DFT results

orthorhombic WMoTe4 (space group Pmn21) / rev-vdW-DF2 / E_f -0.16 eV atom⁻¹